Computed values

Task: estimate the r2SCAN+rVV10+SOC result for Ca on W's site in free-standing monolayer 2H-WS2 (remark: such values missed their lab check).
Answer: (0/-1) acceptor level above the valence band 0.74 eV, (0/-1) acceptor level below the conduction band 0.97 eV, defect level ε(0/-1) with respect to the vacuum level -4.99 eV, (-1/-2) double acceptor level above the valence band 1.70 eV, (-1/-2) double acceptor level below the conduction band 0.01 eV and defect level ε(-1/-2) with respect to the vacuum level -4.02 eV

Task: estimate the DD-r2SCAN result for In_P in zinc-blende InP (total magnetic moment 1 μB for q = -1 and 0 μB for q = -2).
Answer: (-1/-2) double acceptor level above the valence band 1.32 eV and (-1/-2) double acceptor level below the conduction band 0.16 eV

Task: estimate the HSE06 result for a Mn_Ga-Ca_Ga pair in wurtzite GaN (total magnetic moment 2 μB for q = +1 and 3 μB for q = 0).
Answer: (+1/0) donor level above the valence band 0.85 eV and (+1/0) donor level below the conduction band 2.36 eV

Task: estimate the HSE06 result for Pt_Ge in rutile GeO₂ (total magnetic moment 1 μB for q = +1 and 0 μB for q = 0).
Answer: (+1/0) donor level above the valence band 0.49 eV and (+1/0) donor level below the conduction band 3.29 eV

Q: What does dielectric-dependent range-separated hybrid r2SCAN give for free-standing single layer of 1T-ZrSe₂ with one adsorbed palladium atom (remark: one charge is never the lowest in HSE06 (negative U); its spin or shape changed in this method; such values missed their lab check)?
A: The (+2/+1) double donor level above the valence band is 0.11 eV, the (+2/+1) double donor level below the conduction band is 1.71 eV and the defect level ε(+2/+1) with respect to the vacuum level is -6.38 eV.

Task: estimate the r2SCAN with HSE06 band edges result for Ce_Ba in tetragonal perovskite BaTiO₃ (remark: the perfect host is probably unstable at 0 K; less sure for a partly filled d or f shell; the host's gap is unsure; not checked against measurements).
Answer: (+2/+1) double donor level above the valence band 1.91 eV and (+2/+1) double donor level below the conduction band 1.40 eV

Task: estimate the dielectric-dependent range-separated hybrid r2SCAN result for free-standing 2H-phase MoS₂ monolayer with one S atom replaced by OH₂ (remark: the same atoms are lower as another defect; such values missed their lab check).
Answer: (+2/+1) double donor level above the valence band 0.73 eV, (+2/+1) double donor level below the conduction band 2.03 eV, defect level ε(+2/+1) with respect to the vacuum level -5.93 eV, (+1/0) donor level above the valence band 1.00 eV, (+1/0) donor level below the conduction band 1.76 eV and defect level ε(+1/0) with respect to the vacuum level -5.66 eV

Q: What does HSE06 give for an adatom of Al on the Se face of free-standing Janus 2H-MoSSe monolayer (remark: such values missed their lab check)?
A: The (+1/0) donor level above the valence band is 1.52 eV, the (+1/0) donor level below the conduction band is 0.59 eV, the defect level ε(+1/0) with respect to the vacuum level is -4.55 eV, the (0/-1) acceptor level above the valence band is 2.29 eV, the (0/-1) acceptor level below the conduction band is -0.19 eV and the defect level ε(0/-1) with respect to the vacuum level is -3.77 eV.

Task: estimate the PBEsol on r2SCAN geometries result for interstitial V in amorphous Si₃N₄ (average of the lowest-energy sites of the cells) (remark: not checked against measurements; a learned potential made the glass; the guest binds to a flaw of the glass in some cells).
Answer: (+3/+2) triple donor level above the valence band 0.52 eV and (+2/0) transition level above the valence band 1.28 eV

Q: What does HSE06 give for substitutional defect Nb_Se in an unsupported 2H-MoSe₂ sheet one monolayer thick (remark: such values missed their lab check)?
A: The (+1/0) donor level above the valence band is 0.87 eV, the (+1/0) donor level below the conduction band is 1.10 eV and the defect level ε(+1/0) with respect to the vacuum level is -4.85 eV.

Task: estimate the HSE06 result for a Sc_Hf-F_O pair in HfZrO₄ (Pc) (ordered phase of the alloy, minimum-energy defect configuration at each q) (remark: its two charges lie on unlike sites or axes; not checked against measurements).
Answer: (-1/-2) double acceptor level above the valence band 5.51 eV, pressure coefficient of ε(-1/-2) − E_V 19 meV/GPa and pressure derivative of the (-1/-2) level depth below the conduction-band minimum -8 meV/GPa

Task: estimate the DD-RSH-CAM result for Ta_Al in Al₇BN₈ (Cm) (alloy with ordered site occupancy, 4b crystallographic site with 4 adjacent nitrogen atoms, 1.90 Å away on average) (remark: spin-orbit coupling matters here, and is left out; less sure for a partly filled d or f shell; a charge may not be stable; the carriers may be the host's own).
Answer: (-2/-3) triple acceptor level above the valence band 5.64 eV and (-2/-3) triple acceptor level below the conduction band 0.26 eV

Task: estimate the r²SCAN result for Ir interstitial in a-Si₂N₂O (average of the lowest-energy sites of the cells) (remark: not checked against measurements; a learned potential made the glass; the guest binds to a flaw of the glass in some cells; inside a band).
Answer: (+3/+2) triple donor level above the valence band -1.06 eV and (+2/+1) double donor level above the valence band -0.12 eV

Q: What does r²SCAN give for C on Si's site next to a vacancy of N in β-Si3N4 (P63/m) (on the N site with 3 Si neighbours at a mean 1.74 Å, net spin 0 μB at charge -1 and 1 μB at charge -2, in a metastable form at charge -2) (remark: this method missed its lab check)?
A: The (-1/-2) double acceptor level above the valence band is 4.72 eV and the (-1/-2) double acceptor level below the conduction band is 0.27 eV.

Q: What does HSE06 give for a substitutional Er impurity at the B site in cubic BAs (F-43m) (remark: not converged with the cell's size; 4f levels left out)?
A: The (+1/0) donor level above the valence band is 0.53 eV and the (+1/0) donor level below the conduction band is 1.30 eV.

Q: What does r²SCAN give for La on Al's site next to La on Al's site in alpha-Al2O3 (R-3c) (in its lowest form at each charge) (remark: not checked against measurements)?
A: The (+1/0) donor level above the valence band is 0.58 eV, the pressure coefficient of ε(+1/0) − E_V is 2 meV/GPa and the pressure derivative of the (+1/0) level depth below the conduction-band minimum is 47 meV/GPa.